DFT results

Al(N(CH3)3) adsorbed on Al/Cu-terminated θ-CuAl2(101) / rev-vdW-DF2 / shortest bond from adsorbate Al to surface Cu: 2.50 Å / shortest bond from adsorbate Al to surface Al: 2.70 Å / Al-N bond length within the adsorbate: 2.11 Å / longest C-N bond length within the adsorbate: 1.49 Å
Al(C2H5)Cl2 on Al/Cu-terminated η2-CuAl(001) (axis setting b < c < a) / rev-vdW-DF2 / shortest bond from adsorbate Al to surface Cu: 2.37 Å / shortest bond from adsorbate Al to surface Al: 3.04 Å / shortest bond from adsorbate Cl to surface Al: 2.37 Å / Al-C bond length within the adsorbate: 1.97 Å / C-C bond length within the adsorbate: 1.54 Å / longest Al-Cl bond length within the adsorbate: 2.35 Å